Zr4N4BrClI2 (Fmm2) / BEEF-vdW / average electron effective mass 0.47 m0
orthorhombic BSe (Fmm2) / HISS (remark: doubtful) / average electron effective mass 0.35 m0
orthorhombic SnHg₃Se₄ (Pmn2₁) / GGA-PBEsol / average electron effective mass 0.31 m0
tetragonal SrCaAl₄Po₈ (P422) / GGA-PBEsol / average electron effective mass 0.20 m0
orthorhombic Al₃GaSb₂As₂ (Amm2) / mTASK / average electron effective mass 0.18 m0
rhombohedral HfSHBr (R3m), nanosheet, thickness 1 layer / rev-vdW-DF2 / average electron effective mass 1.91 m0
tetragonal CsRbSr₂Sb₂ (P4mm) / PBEsol+D3(BJ) / average electron effective mass 0.21 m0
orthorhombic BaMgS₂ (Pmmn) / WC / average electron effective mass 0.48 m0